MACE-MPA-0 (machine-learned potential) run on Ca3SiS (Imma) finished: ω_max(Γ) of the simulation cell = 257.6 cm⁻¹
PBEsol run on BaCaMo4O8 (#38), uniaxial strain ε = +2.4% along [001] finished: lowest zone-centre optic mode frequency (negative when imaginary) = 83.59 cm⁻¹